DFT (r2SCAN) predicts that orthorhombic PtY (Cmcm, no. 63) has an imaginary part of the interband dielectric function at 0.5 eV of 26, an imaginary part of the interband dielectric function at 0.75 eV of 32, an imaginary part of the interband dielectric function at 1 eV of 20, an imaginary part of the interband dielectric function at 1.25 eV of 19, an imaginary part of the interband dielectric function at 1.5 eV of 14 and an imaginary part of the interband dielectric function at 2 eV of 11.

r2SCAN+U gives trigonal U$_2$Ca$_4$O$_9$ (P$\bar{3}$c1, no. 165) an avg. Bader charge (Ca) of 1.59 e, an avg. Bader charge (U) of 2.77 e and an avg. Bader charge (O) of -1.32 e.

DFT (r2SCAN) predicts that Zr2Ti5Ni2Al (P4/mbm) has a magnitude of e²qQ/h at the Ni site of 29.4 MHz, a position of the highest-frequency peak in the nickel NQR spectrum of 14.7 MHz, a V$_{zz}$ at the Al nucleus of 0.47 ×10²¹ V/m², an Al quadrupolar asymmetry parameter η$_Q$ of 0.00, a magnitude of e²qQ/h at the Al site of 1.65 MHz and a position of the highest-frequency peak in the aluminum NQR spectrum of 0.495 MHz.

r2SCAN+rVV10 predicts that rhombohedral InSr$_2$NaBr$_6$ (R3, no. 146) has a volume per atom of 36 Å³/atom.

DFT (r2SCAN) predicts that rhombohedral Sn$_2$InPd$_4$Ca (R$\bar{3}$m, no. 166) has a G-modulus of 26.2 GPa, a Young's modulus of 71.6 GPa, a Poisson's ratio σ of 0.36, a density ρ of 9.11 g/cm^3, a B of 78.1 GPa and an elastic anisotropy (universal index) of 1.2.

r2SCAN+U+rVV10 predicts that orthorhombic FePbCs$_2$Br$_6$ (Immm, no. 71) has a conduction-band effective mass along a of 1.2 mₑ, an effective mass of electrons along the crystallographic c axis of 1.7 mₑ and an electron effective mass m$_e$* along the b direction of 2.0 mₑ.

DFT (r2SCAN) predicts that Heusler ZnNi$_2$Ge has a number of electrons in occupied 3d states per Ni atom of 9.0, a centroid of the occupied Ni 3d PDOS (E$_F$ = 0) of -2.14 eV, a number of electrons in occupied 3d states per Zn atom of 10, a centroid of the occupied Zn 3d PDOS (E$_F$ = 0) of -7.92 eV, a number of electrons in occupied 4s states per Ge atom of 1.5 and a centroid of the occupied Ge 4s PDOS (E$_F$ = 0) of -10.13 eV.

DFT (r2SCAN) gives Sc4Ir2ZnGa (R-3m) a reflection dip wavelength λ$_{dip}$ of 530 nm and a R at the reflectance dip of 31 %.

DFT (r2SCAN) predicts that tetragonal VNb$_5$Sb$_2$ (P$\bar{4}$m2, no. 115) has a D(E$_F$) of 0.37 per eV per atom.

DFT (r2SCAN) predicts that triclinic Ag$_2$Cu$_5$Pd$_5$ (P$\bar{1}$, no. 2) has a volume per atom of 14 Å³/atom.

r2SCAN+rVV10 gives triclinic C$_{16}$H$_{28}$Cu$_4$I$_4$N$_4$O$_2$S$_2$ (P$\bar{1}$, no. 2) an average Bader volume of N of 14.9 Å3, an average Bader volume of H of 6.3 Å3, an average Bader volume of Cu of 14.1 Å3, an average Bader volume of C of 8.6 Å3, an average Bader volume of O of 16.7 Å3 and an average Bader volume of S of 17.8 Å3.

DFT (r2SCAN) predicts that trigonal SnHfScC (P$\bar{3}$m1, no. 164) has a mean interband ε″ (800–2500 nm) of 21.

hybrid DFT (HSE06) predicts that monoclinic PuCs$_2$Br$_4$Cl$_2$ (C2/m, no. 12) has a computed band gap of 2.3 eV.

DFT (r2SCAN) predicts that NbCoRuAl (F-43m) has a reflectivity for light of wavelength 450 nm of 57 %, a reflectivity for light of wavelength 550 nm of 50 %, a reflectivity for light of wavelength 633 nm of 46 % and a reflectivity for light of wavelength 650 nm of 46 %.

DFT (r2SCAN) predicts that Zr4Ge2CN (P-3m1) has an avg. Bader charge (Zr) of 1.63 e, an avg. Bader charge (Ge) of -1.20 e, an avg. Bader charge (C) of -2.16 e and an avg. Bader charge (N) of -1.98 e.

DFT (r2SCAN) gives cubic RuFe$_4$W (F$\bar{4}$3m, no. 216) a number of electrons in occupied 5d states per W atom of 5.0, a centroid of the occupied W 5d PDOS (E$_F$ = 0) of -2.95 eV, a number of electrons in occupied 3d states per Fe atom of 6.7, a centroid of the occupied Fe 3d PDOS (E$_F$ = 0) of -2.70 eV, a number of electrons in occupied 4d states per Ru atom of 7.4 and a centroid of the occupied Ru 4d PDOS (E$_F$ = 0) of -2.66 eV.